When germanium-doped Hf0.25Zr0.75O2 in the polar Pca2_1 phase, Ge on 6.25% of cation sites (unstressed, one Zr23Hf7Ge2O64 SQS, uniform polarization inversion, polar → tetragonal → reversed polar) is calculated with DFT-LDA (remark: not checked against measurements), the polarisation switching barrier is 25.6 meV per formula unit, the relative energy of the reversed state (initial state = 0, dopants not redistributed) is 8.8 meV per formula unit and the spontaneous polarization Ps (half the switched charge along c) is 48.5 μC/cm2.

When B-doped wurtzite Ga0.75Sc0.25N with B on 16.7% of cation sites (zero pressure, single Ga28Sc12B8N48 SQS realization, lowest switching path found with all atoms free to move independently, 48 f.u.) is calculated with DFT-LDA (remark: not checked against measurements), the polarisation switching barrier is 43.3 meV per formula unit.

When Mg-Ta co-doped wurtzite AlN with 25% Mg and 12.5% Ta on the cation sites ((0001) film, in-plane biaxial strain +2%, a single quasi-random Al30Mg12Ta6N48 configuration, best (lowest) unconstrained path found for reversing P in 48 f.u.) is calculated with r2SCAN+rVV10 (remark: not checked against measurements), the polarisation switching barrier is 53.2 meV per formula unit.

When tin-doped HfO2 in the polar Pca2_1 phase, Sn on 3.12% of cation sites (zero pressure, single Hf31SnO64 SQS realization, lowest switching path found with all atoms free to move independently, 32 f.u.) is calculated with DFT (PBEsol) (remark: not checked against measurements), the polarisation switching barrier is 59.6 meV per formula unit.

When wurtzite AlN with Mg on 12.5% of the cation sites and Zr on 12.5% of the cation sites (stress-free, one quasi-random Al36Mg6Zr6N48 cell, uniform polarization reversal through the layered hexagonal structure) is calculated with HSE06 on r2SCAN+rVV10 geometries (remark: not checked against measurements), the polarisation switching barrier is 117.6 meV per formula unit.

When germanium-doped Hf0.5Zr0.5O2 in the polar Pca2_1 phase, Ge on 3.12% of cation sites (zero pressure, single Zr16Hf15GeO64 SQS realization, lowest switching path found with all atoms free to move independently, 32 f.u.) is calculated with DFT-LDA (remark: not checked against measurements), the polarisation switching barrier is 31.0 meV per formula unit.

When wurtzite GaN with B on 16.7% of the cation sites ((0001) film at +2% biaxial strain, one quasi-random Ga40B8N48 cell, lowest unconstrained path found for polarization reversal in 48 formula units) is calculated with r2SCAN+rVV10 (remark: not checked against measurements), the polarisation switching barrier is 104.2 meV per formula unit.

When cerium-doped HfO2 in the polar Pca2_1 phase, Ce on 6.25% of cation sites ((001) film, -1% biaxial strain, Hf30Ce2O64 SQS cell, homogeneous polarization switching with polar and spacer layers interchanged) is calculated with r2SCAN+rVV10 (remark: not checked against measurements), the polarisation switching barrier is 74.4 meV per formula unit, the relative energy of the reversed state (initial state = 0, dopants not redistributed) is 0.0 meV per formula unit and the spontaneous polarization Ps (half the switched charge along c) is 54.5 μC/cm2.

When In-doped wurtzite AlN with In on 8.33% of cation sites ((0001) film, in-plane biaxial strain +2%, a single quasi-random Al44In4N48 configuration, best (lowest) unconstrained path found for reversing P in 48 f.u.) is calculated with r2SCAN+rVV10 (remark: not checked against measurements), the polarisation switching barrier is 85.6 meV per formula unit.

When In-doped wurtzite Ga0.75Sc0.25N with In on 2.08% of cation sites (zero external stress, single Ga35Sc12InN48 SQS cell, concerted ferroelectric switching via layered hexagonal geometry) is calculated with DFT (PBEsol) (remark: not checked against measurements), the polarisation switching barrier is 248.3 meV per formula unit, the relative energy of the reversed state (initial state = 0, dopants not redistributed) is 3.2 meV per formula unit and the spontaneous polarization Ps (half the switched charge along c) is 121.3 μC/cm2.

When wurtzite Al0.67Sc0.33N in which Ti replaces 2.08% of the cations and C replaces 2.08% of the anions (zero external stress, single Al31Sc16TiCN47 SQS cell, concerted ferroelectric switching via layered hexagonal geometry) is calculated with r2SCAN+rVV10 (remark: not checked against measurements), the polarisation switching barrier is 75.8 meV per formula unit, the relative energy of the reversed state (initial state = 0, dopants not redistributed) is 1.9 meV per formula unit and the spontaneous polarization Ps (half the switched charge along c) is 108.1 μC/cm2.

We ran r2SCAN+rVV10 on tin-doped Hf0.5Zr0.5O2 in the polar Pca2_1 phase, Sn on 12.5% of cation sites (zero stress, single Hf14Zr14Sn4O64 SQS, homogeneous polarization switching via Pbcm, O ions crossing the cation planes) (remark: not checked against measurements) and found that its polarisation switching barrier is 147.0 meV per formula unit, its relative energy of the reversed state (initial state = 0, dopants not redistributed) is 0.9 meV per formula unit and its spontaneous polarization Ps (half the switched charge along c) is 71.0 μC/cm2.

When Sc-doped wurtzite AlN with Sc on 33.3% of cation sites ((0001) film, +2% biaxial strain, Al32Sc16N48 SQS cell, homogeneous polarization switching via the h-BN-like structure) is calculated with r2SCAN+rVV10 (remark: not checked against measurements), the polarisation switching barrier is 112.3 meV per formula unit and the relative energy of the reversed state (initial state = 0, dopants not redistributed) is 1.3 meV per formula unit.

We ran HSE06 on r2SCAN+rVV10 geometries on the polar Pca2₁ phase of ZrO2 with 6.25 cat.% Y and 6.25 cat.% Ta (ε = -2% (biaxial), (001) film, Zr28Y2Ta2O64 SQS supercell, uniform P reversal, oxygen moving across the cation planes via a Pbcm structure) (remark: not checked against measurements) and found that its polarisation switching barrier is 144.0 meV per formula unit.

We ran HSE06 on r2SCAN+rVV10 geometries on polar Pca2₁ ZrO2 containing Mg on 3.12% of cation sites together with compensating O-site vacancies on 1.56% of O sites ((001) film, in-plane biaxial strain -1%, a single quasi-random Zr31MgO63 configuration, best (lowest) unconstrained path found for reversing P in 32 f.u.) (remark: not checked against measurements; the path passes a structure below both polar states) and found that its polarisation switching barrier is 33.2 meV per formula unit.

We ran r2SCAN+rVV10 on the ferroelectric orthorhombic phase of ZrO2 with 6.25% Ge on cation sites, the dopants filling neighbouring cation layers perpendicular to [010] one after another (stress-free Zr30Ge2O64 supercell, uniform polarization switching with interchange of the polar and nonpolar layers) (remark: not checked against measurements; the path passes a structure below both polar states) and found that its polarisation switching barrier is 4.9 meV per formula unit.

We ran r2SCAN+rVV10 on polar Pca2₁ ZrO2 containing Gd on 6.25% of cation sites together with compensating O-site vacancies on 1.56% of O sites (ε = -1% (biaxial), (111) film, Zr30Gd2O63 SQS supercell, uniform P reversal along the tetragonal-mediated path) (remark: not checked against measurements) and found that its polarisation switching barrier is 31.2 meV per formula unit, its relative energy of the reversed state (initial state = 0, dopants not redistributed) is 18.8 meV per formula unit, its spontaneous polarization Ps (half the switched charge along c) is 49.1 μC/cm2 and its out-of-plane Ps is 28.9 μC/cm2.

When wurtzite GaN with Sc on 25% of the cation sites ((0001) film at -1% biaxial strain, one quasi-random Ga36Sc12N48 cell, uniform polarization reversal through the layered hexagonal structure) is calculated with r2SCAN+rVV10 (remark: not checked against measurements), the polarisation switching barrier is 444.5 meV per formula unit and the relative energy of the reversed state (initial state = 0, dopants not redistributed) is 2.0 meV per formula unit.

We ran DFT-LDA on Yb-doped wurtzite AlN with Yb on 8.33% of cation sites (zero external stress, single Al44Yb4N48 SQS cell, concerted ferroelectric switching via layered hexagonal geometry) (remark: not checked against measurements) and found that its polarisation switching barrier is 171.3 meV per formula unit, its relative energy of the reversed state (initial state = 0, dopants not redistributed) is 0.3 meV per formula unit and its spontaneous polarization Ps (half the switched charge along c) is 128.6 μC/cm2.

When HfO2 in space group Pca2₁ (No. 29) ((011) film, ε_biax = -2%, homogeneous ferroelectric switching, oxygen-crossing path, Pbcm intermediate structure) is calculated with r2SCAN meta-GGA (remark: not checked against measurements), the polarisation switching barrier is 175.1 meV per formula unit and the spontaneous polarization Ps (half the switched charge along c) is 67.3 μC/cm2.

We ran r2SCAN+rVV10 on Er-doped wurtzite GaN with Er on 41.7% of cation sites (zero external stress, single Ga28Er20N48 SQS cell, concerted ferroelectric switching via layered hexagonal geometry) (remark: not checked against measurements) and found that its polarisation switching barrier is 184.4 meV per formula unit, its relative energy of the reversed state (initial state = 0, dopants not redistributed) is -7.3 meV per formula unit and its spontaneous polarization Ps (half the switched charge along c) is 102.5 μC/cm2.

When wurtzite AlN doped with Sc (25% of all cation sites), with the dopants filling adjacent c-planes in sequence (stress-free conditions, Al36Sc12N48 computational cell, concerted polarization reversal of the whole cell via the layered hexagonal geometry) is calculated with r2SCAN meta-GGA (remark: not checked against measurements), the polarisation switching barrier is 158.8 meV per formula unit and the relative energy of the reversed state (initial state = 0, dopants not redistributed) is -0.2 meV per formula unit.

When titanium-doped HfO2 in the polar Pca2_1 phase, Ti on 6.25% of cation sites (ε = 0% (biaxial), (111) film, Hf30Ti2O64 SQS supercell, uniform P reversal along the tetragonal-mediated path) is calculated with r2SCAN+rVV10 (remark: not checked against measurements; the tetragonal structure is distorted), the polarisation switching barrier is 79.1 meV per formula unit, the relative energy of the reversed state (initial state = 0, dopants not redistributed) is 2.0 meV per formula unit, the spontaneous polarization Ps (half the switched charge along c) is 54.1 μC/cm2 and the out-of-plane Ps is 31.6 μC/cm2.

When polar Pca2₁ HfO2 containing Mg on 3.12% of cation sites together with compensating O-site vacancies on 1.56% of O sites ((001) film, -2% biaxial strain, Hf31MgO63 SQS cell, homogeneous polarization switching with polar and spacer layers interchanged) is calculated with DFT (PBEsol) (remark: not checked against measurements), the polarisation switching barrier is 76.9 meV per formula unit, the relative energy of the reversed state (initial state = 0, dopants not redistributed) is 24.9 meV per formula unit and the spontaneous polarization Ps (half the switched charge along c) is 57.0 μC/cm2.